DFT results

DFT-PBE run on AlAs2B (Cm) finished: mean density of states in a window of roughly ±0.4 eV centred on E_F = 0.154 states/eV per atom
DFT (LDA) run on WMo2N3 (C2/m) finished: mean density of states in a window of roughly ±0.4 eV centred on E_F = 0.470 states/eV per atom
DFT-r2SCAN run on W2NbCrN4 (P3m1), -2% biaxial strain in the (0001) plane finished: mean density of states in a window of roughly ±0.4 eV centred on E_F = 0.434 states/eV per atom, strain energy E_s = 19.27 meV/atom, avg. in-plane stress (+ = tension) = -16.42 GPa
r2SCAN+D3(BJ) run on TaTe2 (tantalum(IV) telluride) (Pnma) finished: mean density of states in a window of roughly ±0.4 eV centred on E_F = 0.495 states/eV per atom
SCAN run on zirconium niobium ruthenium silicide ZrNbRu2Si2 (Pm) finished: mean density of states in a window of roughly ±0.4 eV centred on E_F = 0.545 states/eV per atom
r2SCAN+D3(BJ) run on Al3In3N4P2 (P3m1) finished: mean density of states in a window of roughly ±0.4 eV centred on E_F = 0.191 states/eV per atom
rSCAN run on C8Si5Ta3 (P-4) finished: mean density of states in a window of roughly ±0.4 eV centred on E_F = 0.344 states/eV per atom
DFT-PBEsol run on intermetallic NiAuAg6In4 (Cm) finished: mean density of states in a window of roughly ±0.4 eV centred on E_F = 0.350 states/eV per atom
DFT-PBE run on intermetallic CrGa4 (Im-3m) finished: mean density of states in a window of roughly ±0.4 eV centred on E_F = 0.145 states/eV per atom
DFT (LDA) run on delta-molybdenum mononitride (P6_3mc) finished: mean density of states in a window of roughly ±0.4 eV centred on E_F = 0.398 states/eV per atom
DFT-PBE run on Ti4Nb4C5 (Cm), +3.6% biaxial strain in the (001) plane finished: mean density of states in a window of roughly ±0.4 eV centred on E_F = 0.487 states/eV per atom, strain energy E_s = 34.33 meV/atom, avg. in-plane stress (+ = tension) = 11.38 GPa
TPSS run on manganese titanium oxide MnTi2O4 (Fd-3m), +1.5% uniaxial strain along [110], other dimensions held finished: mean density of states in a window of roughly ±0.4 eV centred on E_F = 0.506 states/eV per atom, spin polarisation in the vicinity of the Fermi level = -51.77 %, max. atomic spin moment m_s = 4.193 μ_B
DFT (LDA) run on Ge2Sn (P3m1), -0.75% biaxial strain in the (0001) plane finished: mean density of states in a window of roughly ±0.4 eV centred on E_F = 0.156 states/eV per atom
BLYP run on Nb2Se3Te5W2 (P3m1) (remark: doubtful) finished: mean density of states in a window of roughly ±0.4 eV centred on E_F = 0.459 states/eV per atom
PBE+D3(BJ) run on tantalum tungsten molybdenum sulfide Ta2WMoS8 (Cm), +1.5% shear strain between [010] and [100] finished: mean density of states in a window of roughly ±0.4 eV centred on E_F = 0.413 states/eV per atom, strain energy E_s = 0.221 meV/atom, stress in shear = 0.257 GPa
GFN1-xTB (tight binding) run on Si7C6Ge (R3m) finished: mean density of states in a window of roughly ±0.4 eV centred on E_F = 0.171 states/eV per atom